CH3OH adsorbed on Rh(111) precovered with 1.9 (MeCp) per nm², 1.57 nm² cell
functional: rev-vdW-DF2
longest C–H bond in the adsorbed species: 1.11 Å
r(C–O) within the adsorbate: 1.43 Å
r(O–H) within the adsorbate: 0.99 Å